Simulation summary

r2SCAN predicts that Sn-119 Moessbauer spectrometry of Ba₂Ag₄Ga₃Sn in P-4m2, no. 115 has an isomer shift against CaSnO3 or SnO2 (Sn) of 2.12 mm/s, a quadrupole splitting (Sn) of 1.30 mm/s, a field gradient Vzz (Sn) of -15.7 ×10²¹ V/m² and a field gradient's asymmetry (Sn) of 0.00.
r2SCAN+rVV10 gives BiThTe in P4/nmm, no. 129 a mean interband ε2 from 800 to 2500 nm of 8.4.
r2SCAN+rVV10 gives Ba₂BiSnTe₅ in Cmc2₁, no. 36 a formation energy of -1.07 eV/atom.
r2SCAN gives YMg₆Zn₂ in P4/mmm, no. 123 a formation energy of -0.12 eV/atom.
r2SCAN+rVV10 gives C₆H₈CaN₂O₈S₂ in P-1, no. 2 a hole mass (along a) of 7.2 m_e.
r2SCAN+U gives FeWO₃F₂ in Cmcm, no. 63 a mean Bader charge (Fe) of 1.60 e, a mean Bader charge (W) of 3.25 e, a mean Bader charge (O) of -1.09 e and a mean Bader charge (F) of -0.78 e.
r2SCAN gives CuMn₂Se₂S₂ in F-43m, no. 216 a shear modulus of 29.0 GPa, a Young's modulus of 77.3 GPa, a Poisson ratio of 0.34, a density of 4.98 g/cm³, a hydrostatic bulk modulus of 78.2 GPa and a universal anisotropy index of 0.59.
r2SCAN predicts that LuMn₆Sn₆ in P6/mmm, no. 191 has a mean Bader charge (Lu) of 1.55 e, a mean Bader charge (Mn) of 0.26 e and a mean Bader charge (Sn) of -0.51 e.
r2SCAN+rVV10 predicts that europium polonide (EuPo) in Fm-3m, no. 225 has a bulk over shear modulus of 1.46, a longitudinal sound speed of 2.82 km/s, a transverse sound speed of 1.69 km/s, a mean sound speed of 1.87 km/s, a Debye temperature of 167 K and a minimum lattice thermal conductivity of 0.31 W/(m K).
r2SCAN gives Y2Rh5CuB2 in P4/mbm an electrons per atom (filled shells, B 2p) of 2.4 and a band centre from the Fermi level (filled shells, B 2p) of -4.08 eV.
r2SCAN+rVV10 predicts that C₇H₈OS₂ in Pca2₁, no. 29 has a theoretical band gap of 2.83 eV.
r2SCAN gives Ag3BS3 in C2/c a formation energy of -0.27 eV/atom.